1. antipolar o-Hf0.5Zr0.5O2 (Pbca) with 12.5% Eu cation substitution compensated by 3.12% vacancies on the O sublattice, relaxed lattice parameters and positions (zero stress), one Hf14Zr14Eu4O62 SQS, no configurational averaging: r²SCAN+rVV10 mean net Bader charge of Eu 2.21 e, mean net Bader charge of Hf 2.72 e, mean net Bader charge of Zr 2.68 e, mean net Bader charge of O -1.36 e